We ran LDA on NiCl in Fm-3m and found that its net spin moment is 0.00 Bohr magnetons per atom.